First-principles data

HSE06 run on Sn₄SiGe₅ (Cm) finished: alloy formation enthalpy from the C2/m parent compounds Sn₂Si₃ and Sn₂Ge₃ = 5.519 meV/atom